Crystal & Symmetry & Functional & Elastic tensor component C$_{11}$ [GPa] & Elastic tensor component C$_{12}$ [GPa] & Elastic tensor component C$_{13}$ [GPa] & Elastic tensor component C$_{33}$ [GPa] & Elastic tensor component C$_{44}$ [GPa] & Elastic tensor component C$_{66}$ [GPa] \\
\hline
Ca3Mg2Ag & P4/mmm & r2SCAN & 42.8 & 21.9 & 26.1 & 34.0 & 24.1 & 16.7 \\